## In2AsSb (space group P1), Ge substituting for Sb (site 1 of 2), 1 in 8
PBEsol results
energy of substitution: 0.75 eV

## KNaTa2O6 (space group Fm-3m), barium dopant on a potassium site, 1/4 substitution
PBEsol results
remark: doubtful
energy of substitution: -1.99 eV